Simulation summary

Formula	Space group	System	Method	Result
Ti2NbZn3	No. 123	-	PET-MAD-S 1.6 (machine-learned potential)	energy of formation -0.21 eV/atom
WRu5	No. 189	-	PBEsol	bulk modulus 343 GPa
CaZnAsH	R-3m	(11-20) surface, 6.1 Å film	HISS	calculated smallest direct gap 2.139 eV
MgW4Ir5	No. 123	-	PET-OMAD-S (machine-learned potential)	shear modulus (Hill average) 147.0 GPa; Young's modulus (Hill average) 371.7 GPa; elastic constant C11 543.4 GPa; elastic constant C12 102.2 GPa; elastic constant C13 183.2 GPa; elastic constant C33 357.1 GPa